o-HfO₂ in Pca2₁, Ti substitutional on Hf (Ti_Hf), charge +1, spin 1/2, about C1 symmetry, nucleus: Hf with 7 O at 2.02 to 2.22 Å, 3.16 Å from the atom with the most spin; HSE06 hybrid DFT (remark: hardly checked against measurements for such a metal; a lower, rearranged state exists; the electron may be partly the host's own; the isotropic part lacks core polarization); principal ¹⁷⁷Hf hyperfine value (smallest in size) -4.72 MHz; principal ¹⁷⁷Hf hyperfine value (middle in size) -5.14 MHz; principal ¹⁷⁷Hf hyperfine value (largest in size) -5.40 MHz